orthorhombic Cs$_2$ZrPAs (space group #71), (010) surface, 10.7 Å thick layer by PBE => specific surface energy 0.2 J/m2
hexagonal Al$_2$CO (space group #187), (11$\bar{2}$0) surface, 6.9 Å thick layer by MACE-MPA-0+D3(BJ) (machine-learned potential) => specific surface energy 1.6 J/m2
orthorhombic InGa$_2$As$_3$ (space group #44), (010) surface, 6.2 Å thick layer by PBE+D3 (remark: doubtful: it includes the strain energy of another functional's geometry) => specific surface energy 0.8 J/m2
ilmenite NiTiO$_3$ (space group #148), (0001) surface, 13.6 Å thick layer by SevenNet-l3i5 (machine-learned potential) => specific surface energy 1.7 J/m2
rhombohedral InScO$_3$ (space group #161), (11$\bar{2}$0) surface, 5.5 Å thick layer by PBE => specific surface energy 1.2 J/m2
CoCuSn2 (space group P-3m1), (11-20) surface, 6.0 Å film by LDA (remark: doubtful: it includes the strain energy of another functional's geometry) => specific surface energy 1.6 J/m2
NiWO4 (space group P2/c), (001) surface, 7.4 Å film by SevenNet-0 (machine-learned potential) => specific surface energy 1.1 J/m2
orthorhombic HfZrO$_4$ (space group #59), (010) surface, 3.6 Å thick layer by PBEsol => specific surface energy 1.0 J/m2
tetragonal SrCaTi$_2$O$_6$ (space group #121), (100) surface, 10.8 Å thick layer by r²SCAN => specific surface energy 1.1 J/m2
tetragonal RuRh$_2$Co$_2$ (space group #139), (110) surface, 5.6 Å thick layer by PBEsol => specific surface energy 2.9 J/m2
tetragonal LaBiOSe$_2$ (space group #129), (100) surface, 8.2 Å thick layer by PBEsol => specific surface energy 0.5 J/m2
SrPd2P2 (space group I4/mmm), (100) surface, 8.4 Å film by r²SCAN => specific surface energy 0.9 J/m2